Calculated properties

compound; space group; case; theory; remark; result; expt.
zinc-blende AlN; -; temperature: 300; r2SCAN; -; "lattice thermal conductivity along the most conductive direction at 300 K (BTE, r2SCAN) 312.63 W/(m K); direction-averaged phonon thermal conductivity of the isotopically pure crystal at 300 K from the Boltzmann transport equation with r2SCAN 312.96 W/(m K); four-phonon contribution to the total scattering rate of heat-carrying phonons at 300 K (BTE, r2SCAN) 2.0 %; r2SCAN BTE mean free path Λ_50 at 50% thermal conductivity accumulation at 300 K 170.2 nm; BTE-calculated LTC along the a axis at 300 K using r2SCAN 312.63 W/(m K); κ_ph(300 K) parallel to b from the Peierls–Boltzmann equation at the r²SCAN level 312.63 W/(m K)"; AlN (P63mc): thermal conductivity 250 W/(m K) (ceramic)
9R-BaRuO3; R-3m; double counting: fixed, bands: r2scan, kelvin: 600; r2SCAN+DMFT at 600 K with a fixed double counting; with mostly assumed scattering; κ_el (DMFT, PM phase, T = 600 K) 3.3 W/(m K); -
Se2Sr; P6_3/mmc, No. 194; -; HSE06; -; "HSE06 Fermi surface complexity factor for electrons 0.9; HSE06 conduction-band effective mass in the light-mass direction 0.78 m₀; largest principal electron effective mass (HSE06) 0.81 m₀; minimum vertical separation between the two lowest conduction bands near the CBM (HSE06) 1.06 eV; assured electron Fermi-surface complexity factor N_v*K* at the HSE06 level 0.9; assured DOS mass m_d* for electrons from HSE06 0.75 m₀"; -
NaO6PbVZr; R3m, No. 160; -; r2SCAN; -; calculated band gap 2.1 eV; -
AlGaSb2; P-4m2, No. 115; -; a thermal average over PBEsol's bands (fitted to HSE06's, with spin-orbit coupling); -; electron conductivity effective mass (HSE06) 0.150 m₀; -
Cu2O4Si; I4_1/amd, No. 141; temperature: 300; HSE06; without scattering by spins; "phonon thermal conductivity in the direction of highest conductivity at 300 K from HSE06 Boltzmann transport calculations 25.90 W/(m K); isotopically pure mean κ_L at 300 K (HSE06, BTE) 19.57 W/(m K); BTE-calculated a-axis lattice thermal conductivity κ_L at T = 300 K at the HSE06 level 25.90 W/(m K); lattice thermal conductivity κ_b at 300 K from HSE06 BTE calculations 25.90 W/(m K); HSE06 κ_ph(300 K) along the crystallographic c axis from the Peierls–Boltzmann equation 5.57 W/(m K)"; -
Hf3Zr2C2; P21/m; -; r2SCAN; -; magnetic moment per atom 0.0 μB/atom; -
CsF9NaO2Y3; Ama2, No. 40; (100) surface; r2SCAN+rVV10; -; ionization potential (IP) 6.1 eV; -
Al5As2BiGa4Sb6; P1, No. 1; (32-3) surface; r2SCAN; -; E_surf 0.6 J/m2; -
Ba4O5Sr; Cmcm, No. 63; wavelength: 248, thickness: 2000, diameter: 80, bias: 5, gap: HSE06, bands: semilocal; AMSET (on r2SCAN's bands); -; "electron drift mobility in the photodiode 17.9 cm2/V·s; μ_h (photodiode) 6.8 cm2/V·s"; -
Ca3InO4; Pm-3m, No. 221; -; PBEsol; -; formation energy from the elements -2.5 eV per atom; -
N2NbTa; P6_3/mmc, No. 194; -; r2SCAN; -; average volume per atom 11 Å³ per atom; -
O6Ra2TiZr; Fm-3m, No. 225; (110) surface; r2SCAN; -; E_surf 1.2 J/m2; -
Ra3Sn; Pnma, No. 62; (031) surface; r2SCAN; -; electron work function 2.5 eV; -
Al3BeNi; Cmcm, No. 63; -; r2SCAN; -; calculated band gap 0.0 eV; -
CsTl4Al5HfGe4O20; P-4; -; HSE06; -; formation energy from the elements -2.2 eV per atom; -
Ba3O9Y4; R32, No. 155; -; r2SCAN; -; high-frequency dielectric constant ε_∞ (r2SCAN) 3.90; -
BiCdI2; P-3m1; temperature: 600, bands: hse06, carriers: electrons, doping: 19; r2SCAN's bands fitted to HSE06's (with spin-orbit coupling); -; energy gap E_g of the band structure used, at the HSE06+SOC level 0.11 eV; -
LaNiO; R-3m, No. 166; -; r2SCAN; -; "G-modulus 37 GPa; modulus of elasticity 100 GPa"; -
CrNi2O8W; Pmmn, No. 59; -; r2SCAN; -; "G-modulus 51 GPa; modulus of elasticity 127 GPa"; -
GeO4Ti; P2_1/c, No. 14; -; r2SCAN; without LO-TO splitting; highest phonon wavenumber at q = 0 (without LO–TO splitting) 822 cm⁻¹; -
As2Ge2Te5; P-3m1, No. 164; -; rev-vdW-DF2; -; calculated band gap 0.2 eV; -
BiLa3S6; Pmn2_1, No. 31; -; r2SCAN; -; "ρ_calc 5.44 g/cm3; energy relative to competing phases 15 meV per atom; cohesive energy per atom 5.16 eV per atom"; -
ClH2HgN; Pmma, No. 51; -; r2SCAN+rVV10; -; "G-modulus 10 GPa; modulus of elasticity 28 GPa"; -